Simulation summary

* hexagonal InFeO₃ (P6₃/mmc): HSEsol magnetic moment 0.00 μB/atom
* Y4Pt3Ga (Pm): DFT (r2SCAN) magnetic moment 0.00 μB/atom
* PtZrGe (Pnma): DFT (r2SCAN) magnetic moment 0.00 μB/atom
* SnZnRb₂S₄ (I4̄): hybrid DFT (HSE06) magnetic moment 0.00 μB/atom
* CuCsO (I4/mmm): hybrid DFT (HSE06) magnetic moment 0.00 μB/atom
* Au₂CdGeTeSe₃ (Cm): r2SCAN+rVV10 magnetic moment 0.00 μB/atom
* PdTc₃ (P6₃/mmc): DFT (r2SCAN) magnetic moment 0.00 μB/atom
* AuNa₃O (Pm3̄m): DFT (r2SCAN) magnetic moment 0.00 μB/atom
* SiS₂ (P6₃mc): vdW-DF-cx magnetic moment 0.00 μB/atom
* MoCa₃O₆ (P2₁/c): r2SCAN+rVV10 magnetic moment 0.00 μB/atom
* Y₄Ge₃ (I4̄3d): DFT (r2SCAN) magnetic moment 0.00 μB/atom
* TaPd6Cu5 (Pmmm): DFT (r2SCAN) magnetic moment 0.00 μB/atom
* Ag₂C₃S₃ (P1̄): DFT (r2SCAN) magnetic moment 0.00 μB/atom
* TaPr₃O₄Br₆ (P6₃/m): r2SCAN+rVV10 (remark: 4f moments left out) magnetic moment 0.00 μB/atom
* ReRu6Ga5 (Cmmm): DFT (r2SCAN) magnetic moment 0.00 μB/atom
* MnNb2O6 (Pbcn): r2SCAN+U magnetic moment 0.00 μB/atom
* Ag₂ZnC₂O₆ (R3̄): DFT (r2SCAN) magnetic moment 0.00 μB/atom
* Cr₄AlCuS₈ (F4̄3m): DFT (r2SCAN) magnetic moment 0.00 μB/atom
* LiNbO3-type ULiO₃: DFT (r2SCAN) magnetic moment 0.00 μB/atom
* PbIn2S4 (Pnma): DFT (r2SCAN) magnetic moment 0.00 μB/atom
* Mg₁₇Ba₂ (R3̄m): DFT (r2SCAN) magnetic moment 0.00 μB/atom
* ScGeTe₃ (P2₁/m): r2SCANh magnetic moment 0.00 μB/atom
* Pd₆Mg₅Sc (P2/m): DFT (r2SCAN) magnetic moment 0.00 μB/atom
* Al₂SiTe (I4̄2d): hybrid DFT (HSE06) magnetic moment 0.00 μB/atom
* CdCu₂SiSe₃S (Cm): DFT (r2SCAN) magnetic moment 0.00 μB/atom
* Ni₅Co₇ (Pmm2): DFT (r2SCAN) magnetic moment 1.36 μB/atom
* Cd₂HgSeS₂ (Cmc2₁): r2SCAN+rVV10 magnetic moment 0.00 μB/atom
* VBaN₂ (Cmce): r2SCAN+rVV10 magnetic moment 0.00 μB/atom
* Co₆Sc₁₂Te (Im3̄): DFT (r2SCAN) magnetic moment 0.06 μB/atom
* Mo₈Y₇LuF₄₈ (R3̄): r2SCAN+U (remark: the magnetic order is undecided) magnetic moment 0.00 μB/atom
* wurtzite InSb: r2SCAN+rVV10 magnetic moment 0.00 μB/atom
* LuRhGe (Pnma): DFT (r2SCAN) magnetic moment 0.00 μB/atom